Simulation summary

crystal; symmetry; method; energy of mixing ΔE_mix (reference states: FeAsP and FeAsSb, both in space group P2/m) [meV per atom]
Fe2As2SbP; C2/m; MS0; -11.54